* rhombohedral PbTl₂GeBr₆ (space group R3, #146): r²SCAN me* 0.43 m_0
* orthorhombic K₃Rb₃OSe₂ (space group Fmm2, #42): PBEsol volume 30.6 Å^3/atom
* La3Te2O (space group C2/m): MACE-MPA-0 (machine-learned potential) volume 27.6 Å^3/atom
* triclinic CdRbSbBr₃Cl₃ (space group P1, #1), +0.8% uniaxial strain along [100]: r²SCAN lattice parameter along the a axis 7.085 Å, b-axis lattice constant 7.056 Å, c 7.347 Å, density ρ 3.472 g/cm3, average nearest-neighbour interatomic distance 2.766 Å, shortest Sb–neighbor distance in the first coordination shell 2.668 Å
* tetragonal ordered SrMnSn₀.₂₅Ge₀.₇₅ (space group I4mm, #107): r²SCAN (remark: not the ground state; doubtful) elastic-constant Debye temperature TD 283.7 K
* Ge3Sn6C (space group R3m), at 1.5 GPa: HSE06 calculated Eg 0.00 eV
* monoclinic Al₂Ga₃N₄P (space group Cm, #8), +2% biaxial strain in the (010) plane, other dimensions held: r²SCAN (remark: without LO-TO splitting) maximum zone-center phonon frequency (no LO-TO splitting) 657 cm⁻¹
* orthorhombic PdBaSi₂Ge (space group Fmm2, #42): PBEsol volume 20.0 Å^3/atom